Q: What does PET-OMat-S (machine-learned potential) give for orthorhombic W$_{2}$PtNi in Pmmm, No. 47?
A: The shear modulus (Hill average) is 86.91 GPa, the Young's modulus (Hill average) is 234.3 GPa, the Poisson's ratio (Hill average) is 0.348, the longitudinal speed of sound in a polycrystal is 4.591 km/s, the transverse speed of sound in a polycrystal is 2.217 km/s and the elastic Debye temperature is 303.6 K.

Q: What does PET-OMat-S (machine-learned potential) give for CuCo5Te8 in F-43m?
A: The shear modulus (Hill average) is 28.87 GPa, the Young's modulus (Hill average) is 76.50 GPa, the elastic constant C11 is 120.0 GPa, the elastic constant C12 is 49.35 GPa, the elastic constant C44 is 25.21 GPa and the Poisson's ratio (Hill average) is 0.325.